Calculated properties

transition-state theory on rev-vdW-DF2//r2SCAN+rVV10 gives the reaction O-WF5* + HCOOH → O-WF4(O2CH)* + HF (co-reactant's ligand exchange; following O-H* + WF6 → O-WF5* + HF; the grafted W is bonded to one O of the surface) on low-cristobalite SiO₂(101) carrying 4.9 single (Q³) SiOH groups per 100 Å² (1.63 nm² supercell) (remark: r2SCAN+rVV10 missed its lab check on barriers; a higher saddle may lie on the way; the products lie above the transition state) a lg(k/s⁻¹) for passage over the barrier from the adsorbed state at 300 °C of 2.6 and a lg(k/s⁻¹) for passage over the barrier from the adsorbed state at 400 °C of 4.0.